We ran transition-state theory on optB88-vdW//r2SCAN+rVV10 on the reaction Ru(EtCp)2 → C14H17Ru* + H* (by C-H scission, on the surface's metal atoms; Ru(EtCp)2 = bis(ethylcyclopentadienyl)ruthenium) at a full inhibitor layer of butylphosphonic acid (bound by BuPO3H2 → PC4H10O3* + ½ H2; 5.6 per nm²) on clean TiN(100) surface (in-plane cell area 1.78 nm², pressure of the gas 10 Pa) (remark: not checked against measurements; a surface atom is drawn up, over an unknown barrier; from a constrained structure, not a true saddle; its electronic state is in doubt; with estimated vibrations) and found that its log10 k_fwd (k_fwd in s⁻¹, adsorbed reactant) at 250 °C is -79.8.